Task: estimate the LAK result for GaRh$_2$Ta in I4/mmm.
Answer: mean density of states in a window of roughly ±0.2 eV centred on E$_F$ 0.333 states/eV per atom and average Fermi velocity 3.192 10⁵ m/s

Q: What does PBEsol give for Ca3MgO in Pm-3m (on the lattice of Ba3MgO)?
A: The mean density of states in a window of roughly ±0.2 eV centred on E$_F$ is 0.594 states/eV per atom.

Q: What does SOGGA11 give for blue gold (In$_2$Au) (-0.75% uniaxial strain along [110])?
A: The mean density of states in a window of roughly ±0.2 eV centred on E$_F$ is 0.330 states/eV per atom, the average Fermi velocity is 11.97 10⁵ m/s, the ΔE vs. the undeformed cell is 0.239 meV per atom and the σ$_{uniaxial}$ (tensile > 0) is -0.401 GPa.

Q: What does PBEsol+SOC give for CoIrMnGe in F$\bar{4}$3m?
A: The mean density of states in a window of roughly ±0.2 eV centred on E$_F$ is 0.291 states/eV per atom, the highest spin magnetic moment among all atomic sites is 3.284 μB and the magnitude of the largest atomic orbital magnetic moment is 0.058 μB.

Task: estimate the LDA (VWN) result for D03 AlCu$_3$.
Answer: mean density of states in a window of roughly ±0.2 eV centred on E$_F$ 0.268 states/eV per atom and average Fermi velocity 11.76 10⁵ m/s

Task: estimate the HSE06 result for Hf2TiInC in P4/mmm.
Answer: mean density of states in a window of roughly ±0.2 eV centred on E$_F$ 0.541 states/eV per atom

Q: What does OFR2 give for AlScYAg in F$\bar{4}$3m?
A: The mean density of states in a window of roughly ±0.2 eV centred on E$_F$ is 0.724 states/eV per atom and the average Fermi velocity is 3.120 10⁵ m/s.

Q: What does PBEsol give for NbAu2 in P6/mmm (at 12 GPa)?
A: The mean density of states in a window of roughly ±0.2 eV centred on E$_F$ is 0.296 states/eV per atom and the average Fermi velocity is 6.625 10⁵ m/s.

Task: estimate the r2SCAN+SOC result for Cu$_5$Au in P$\bar{6}$2m (on the lattice of AuZn5).
Answer: mean density of states in a window of roughly ±0.2 eV centred on E$_F$ 0.321 states/eV per atom

Q: What does N12 give for Pt$_3$Nb in Pm$\bar{3}$m?
A: The mean density of states in a window of roughly ±0.2 eV centred on E$_F$ is 1.403 states/eV per atom and the average Fermi velocity is 2.439 10⁵ m/s.

Task: estimate the PBEsol result for PtCo$_2$Ti in P4/mmm (-0.75% biaxial strain in the (001) plane) (remark: doubtful: the cells may be in different spin or electronic states, so their differences needn't come from the stated change).
Answer: mean density of states in a window of roughly ±0.2 eV centred on E$_F$ 0.850 states/eV per atom, average Fermi velocity 3.000 10⁵ m/s, highest spin magnetic moment among all atomic sites 0.000 μB, ΔE vs. the undeformed cell -4.672 meV per atom and average in-plane stress (tensile positive) -2.469 GPa

Task: estimate the r2SCAN result for Zr2TiVN4 in P3m1 (on the lattice of Zr2TiNbN4).
Answer: mean density of states in a window of roughly ±0.2 eV centred on E$_F$ 0.547 states/eV per atom

Task: estimate the PBEsol+SOC result for Cu$_2$Rh in C2/m.
Answer: mean density of states in a window of roughly ±0.2 eV centred on E$_F$ 1.243 states/eV per atom

Task: estimate the PBEsol result for MgInZr$_2$ in P4/mmm (on the lattice of Zr2InAl).
Answer: mean density of states in a window of roughly ±0.2 eV centred on E$_F$ 0.850 states/eV per atom, average Fermi velocity 3.261 10⁵ m/s, intraband plasma frequency ω$_p$ (isotropic average) 4.264 eV, intraband plasma frequency ω$_p$ (E ∥ ab) 4.851 eV, bare c-axis plasma frequency ω$_p$,c 2.735 eV and ρ$_{0λ}$ averaged over transport directions 11.54 10⁻¹⁶ Ω m²

Task: estimate the HSE06 result for AuNbTa in P4/nmm.
Answer: mean density of states in a window of roughly ±0.2 eV centred on E$_F$ 0.532 states/eV per atom

Q: What does rVV10 give for HfSn$_2$Te$_6$ in C2/m (on the lattice of Sn2TiTe6)?
A: The mean density of states in a window of roughly ±0.2 eV centred on E$_F$ is 0.712 states/eV per atom.